## (111) cubic cadmium fluoride surface, 15.9 Å thin film
PBEsol+D3(BJ) results
computed band gap: 2.85 eV
measured: bulk CdF2 (Fm-3m): band gap 8.0 eV (approximate)

## (101) cupric oxide surface in P4_2/mmc, 5.1 Å thin film
PBE+D3 results
WF: 5.57 eV
measured: CuO (tenorite, C2/c): work function 5.3 eV

## In2PSb in Pmn21
PBE results
ΔEf: -0.14 eV atom⁻¹

## Be3BaO4 in P-62c, neutral beryllium vacancy (VBe) (4-fold site), supercell of 64 atoms
PBE results
total magnetization of the cell: 2 μB
maximum local spin moment: 0.236 μB

## aluminum nitride, (110)-oriented film, ~11 Å thick, outermost Al replaced by Ga
PBEsol results
mean nearest-neighbour distance: 1.871 Å
distance between the outermost atomic planes: 9.402 Å
shortest interatomic distance between a substituted site and the remainder of the film: 1.831 Å

## Al2TeSe, free-standing 2D crystal
MS2 results
remark: doubtful
E_vac − E_VBM: 5.43 eV

## LiNaClBr in R3m, neutral lithium vacancy (VLi), supercell of 28 atoms
PBE results
mean radial shift ⟨Δr⟩ of the defect's first neighbours (negative if inward): 0.135 Å
maximum host-atom displacement Δr_max: 0.202 Å

## Al2AsSb in P3m1
PBE results
lattice parameter a: 4.216 Å
c lattice constant: 6.942 Å

## perovskite potassium zinc fluoride in Pm-3m, neutral fluorine interstitial (F_i), supercell of 35 atoms
r²SCAN results
total magnetization of the cell: 1 μB
maximum local spin moment: 0.079 μB

## Ga2TeSe in P3m1, sheet, 2 layers
PBE+D3+SOC results
E_vac − E_VBM: 4.75 eV

## (110) NaCl-type silver chloride surface, 15.4 Å thin film
HSE06 results
computed smallest valence-to-conduction band gap at the same k-point: 2.462 eV
measured: bulk AgCl (Fm-3m): smallest direct gap 5.15 eV

## (101) SnCs2Br2I4 surface in I4/mmm, 20.5 Å thin film
revPBE results
electron affinity (EA): 4.97 eV

## ε-titanium hydride
PBEsol results
ΔEf: -0.60 eV atom⁻¹
measured: formation enthalpy -144.3 kJ/mol (298.15 K)

## (11-20) Al2PAs surface in R3m, 11.9 Å thin film
PBE results
E_vac − E_VBM: 5.48 eV

## Be3ZnO3Se in Pm, In substituting for Zn, 1 in 4
PBEsol results
energy of substitution: 1.40 eV

## titanium, (0001)-oriented film, ~9 Å thick, outermost Ti replaced by Nb
PBE results
WF: 4.81 eV